DFT results

crystal	system	method	remark	result
aqueous oxidation of the Si-Si bond of SiH(NH2)2-SiH3 (a cluster model of silicon-rich nitride) by HO2⁻	3 further explicit waters, etchant at 1 mol/L, an alternative to the lowest path found, multistep oxidation	r2SCAN-D4/SMD//B3LYP-D4	this method missed its lab check	Gibbs free energy barrier at 25 °C (largest rise from the reactants or any preceding minimum) 23.4 kJ mol⁻¹
reaction Ni(dmap)2* → Ni(CH3N(CH3)CHCH(CH3)O)(dmap)* + H* on Ni/Si-terminated NiSi(111) precovered with 5.2 Cl per nm²	1.54 nm² cell, dmap: 1-dimethylamino-2-propoxide	RPBE//rev-vdW-DF2	the layer rearranges into a higher form than its reference, and a lower one may exist; the search may have missed a lower arrangement of the layer	saddle-point energy with respect to the gaseous reactant 1.74 eV